beta-manganese pyrovanadate
functional: HSE06
minimum first-shell distance around Mn: 2.120 Å
d_max from Mn to its first coordination shell: 2.323 Å